Simulation summary

According to DFT-r2SCAN, Zr2TaC3 (I4/mmm) has an electrical resistivity due to phonon scattering at 300 K in the direction of highest conductivity, calculated with r²SCAN of 15.81 uOhm cm.

According to DFT-r2SCAN, 1T-titanium(IV) telluride has an electrical resistivity due to phonon scattering at 300 K in the direction of highest conductivity, calculated with r²SCAN of 62.58 uOhm cm, a ρ_max/ρ_min over crystal directions in r2SCAN of 7.56, a phonon-limited resistivity at 77 K from the Ziman formula (r2SCAN) of 15.24 uOhm cm, a temperature coefficient of resistivity (TCR) due to electron-phonon scattering at 300 K, calculated with r2SCAN of 0.354 % per K, an electron transport lifetime τtr at 300 K (Drude model, r2SCAN) of 9.8 fs and a r2SCAN plasma frequency of 2.38 eV.

At the DFT-r2SCAN level, BaSn2 (P63/mmc, #194) shows an electrical resistivity due to phonon scattering at 300 K in the direction of highest conductivity, calculated with r²SCAN of 52.31 uOhm cm.

According to DFT-r2SCAN, Hf2Ir5Si3 (Cmc21, #36) has an electrical resistivity due to phonon scattering at 300 K in the direction of highest conductivity, calculated with r²SCAN of 78.83 uOhm cm.